Calculated properties

## AgGaSTe [Cc, No. 9]
r2SCAN+SOC results
remark: doubtful: it includes the strain energy of another functional's geometry
formation energy: -0.5 eV/atom